Calculated properties

| Crystal | Symmetry | System | Method | Remark | Result |
|---|---|---|---|---|---|
| SnGe7Se8 | Cm | (001)-plane biaxial strain: +2.4%, cell clamped out of plane | GLLB-SC | - | calculated smallest direct gap 1.940 eV |
| HgLiNa | P-6m2 | lattice parameters set to NaAuHg values | r2SCAN meta-GGA | - | N(E) within ~0.2 eV of EF 0.465 states/eV per atom; mean Fermi velocity ⟨vF⟩ 7.493 10⁵ m/s |
| WGeSi | I4mm | - | PET-OMat-S (machine-learned potential) | - | volume per atom 14.5 A^3/atom |
| TiSrO3 | Amm2 | under uniaxial strain of -3% in the [001] direction | rigid-ion Morse (force field) | doubtful | E_strain 9.278 meV/atom; σ_uniaxial (tensile > 0) -8.350 GPa |